Computed values

compound	system	functional	remark	result
a free-standing (001) film of 6 cation layers cut from polar orthorhombic (Pca21) ZrO2	polar axis c, with 1 × (Cl⁻ added on the positive face and H⁺ added on the negative face) per 27 Å² cell	PBEsol on r2SCAN+rVV10 geometries	not checked against measurements; rough, as the bare film leaves this phase	total-energy change per pair of compensating surface charges, relative to the bare film, with HCl consumed (negative if favored) -1.076 eV
free-standing (101) slab of polar orthorhombic (Pca21) Hf$_{0.5}$Zr$_{0.5}$O$_2$ with 8 cation layers	polar axis: c, cation order: alternating Hf/Zr planes, added O (as peroxide): 3 per face per 37 Å² cell	PBEsol on r2SCAN+rVV10 geometries	not checked against measurements; includes the effect of the field from its faces' net charge; the bare film is only metastable	energy to add oxygen from O$_2$ to the adsorbate-free film as peroxide, per added atom (negative if downhill) 0.168 eV